* cubic N2O4 in Im-3: r2SCAN+rVV10 electron occupation of the 2p subshell per nitrogen atom 2.0, N 2p-band center vs. VBM (occupied states) -7.31 eV, electron occupation of the 2p subshell per oxygen atom 4.2, O 2p-band center vs. VBM (occupied states) -4.12 eV
* Cs3RbHg2Sn2 in #6: r2SCAN shifted to the HSE06 gap calculated absorption edge offset above Eg 0.03 eV, direct absorption edge (α = 10 μm⁻¹) 1.44 eV, linear absorption coefficient (direct transitions, 589 nm) 48 per μm, ideal solar conversion efficiency of a 0.5 micron thick PV cell without phonon-assisted absorption 22.5 %
* C16H28CuN2O10S4 in #2: r2SCAN+rVV10 nitrogen electric field gradient (Vzz) -2.45 ×10²¹ V/m², electric field gradient asymmetry η at the nitrogen nucleus 0.95, size of the N NMR quadrupolar coupling CQ 1.21 MHz, highest ν_NQR(N) 1.20 MHz, copper electric field gradient (Vzz) 0.63 ×10²¹ V/m², electric field gradient asymmetry η at the copper nucleus 0.90
* C10H26O6P2Sn in #2: r2SCAN+rVV10 elastic constant C44 5.5 GPa, elastic constant C55 3.5 GPa, elastic constant C66 12.5 GPa, elastic constant C14 0.6 GPa, elastic constant C15 -0.2 GPa, elastic constant C16 4.4 GPa
* Ta5MnRu6 in #71: r2SCAN ⟨q_Bader⟩(Ta) 1.25 e, ⟨q_Bader⟩(Mn) 0.68 e, ⟨q_Bader⟩(Ru) -1.15 e
* KSn3As3 in #62: r2SCAN+rVV10 shifted to the HSE06 gap long-wavelength limit of the optical refractive index n∞ 3.61, high-frequency dielectric constant 13.0, 589 nm refractive index 4.58, birefringence Δn at long wavelengths 0.106, refractive-index anisotropy at 589 nm 1.099, direct absorption edge (α = 1 μm⁻¹) 1.20 eV
* ScZr2Ru in #99: r2SCAN ωp 3.23 eV, r.m.s. Fermi speed 3.48 ×10⁵ m/s, bulk resistivity × electron mean free path 17.6 ×10⁻¹⁶ Ω m², lowest free-carrier plasma energy 2.46 eV, plasma frequency along the direction where it is highest 3.55 eV, ρ × λ (best axis) 14.8 ×10⁻¹⁶ Ω m²
* Tl2ErF5 in #71: r2SCAN E_form -3.18 eV/atom
* Rb2Hg2Bi in #71: r2SCAN+rVV10 absorption cross section per unit volume of a small sphere in water from 400 to 700 nm 17 μm²/μm³, absorption cross section per unit volume of a small sphere in water from 700 to 1350 nm 7.9 μm²/μm³
* CuFeIBr3 in #1: r2SCAN+U+rVV10 shifted to the HSE06 gap refractive index at 589 nm in a direction 25° from the b axis 3.32, index of refraction at 29° to the a-axis for a wavelength of 589 nm 3.40, n(589 nm) at 60° from c 4.00
* HfZrN2 in P63/mmc: r2SCAN size of the Zr NMR quadrupolar coupling CQ 8.00 MHz, highest ν_NQR(Zr) 2.40 MHz, nitrogen electric field gradient (Vzz) -0.55 ×10²¹ V/m², electric field gradient asymmetry η at the nitrogen nucleus 0.00, size of the N NMR quadrupolar coupling CQ 0.270 MHz, highest ν_NQR(N) 0.202 MHz
* HfFeSb in #189: r2SCAN E_form -0.26 eV/atom